First-principles data

crystal & symmetry & theory & absorption of a small sphere in water (400 to 700 nm) [μm²/μm³] & absorption of a small sphere in water (700 to 1350 nm) [μm²/μm³] \\
\hline
Au6Zn2Ga & C2/m & r2SCAN meta-GGA & 20 & 1.9 \\
orthorhombic BaPtRh & Imma, #74 & r2SCAN meta-GGA & 19 & 5.1 \\
Ni2Pt3Au & P4/mmm & r2SCAN meta-GGA & 15 & 3.2 \\
rhombohedral Ga$_{2}$NiSc$_{4}$Zn & R$\bar{3}$m, #166 & r2SCAN meta-GGA & 14 & 7.1 \\
tetragonal Ge$_{4}$NiPt$_{3}$Sr$_{2}$ & P$\bar{4}$m2, #115 & r2SCAN meta-GGA & 29 & 4.9 \\
LaAg4In2 & I4/mmm & r2SCAN meta-GGA & 16 & 4.8 \\
orthorhombic Ga$_{2}$MgRh & Cmcm, #63 & r2SCAN meta-GGA & 14 & 5.9 \\
orthorhombic BCa$_{2}$Ir$_{2}$ & Immm, #71 & r2SCAN meta-GGA & 12 & 5.7 \\
hexagonal Al$_{3}$AuGe$_{2}$Mg$_{3}$ & P$\bar{6}$2m, #189 & r2SCAN meta-GGA & 7.2 & 1.9 \\
rhombohedral GaTe$_{2}$Y & R$\bar{3}$m, #166 & r2SCAN+rVV10 & 3.8 & 0.11 \\
tetragonal AlGaIr$_{4}$Sc$_{2}$ & P4/mmm, #123 & r2SCAN meta-GGA & 15 & 3.3 \\
tetragonal Be$_{2}$CuNi$_{3}$ & P4/mmm, #123 & r2SCAN meta-GGA & 19 & 4.3 \\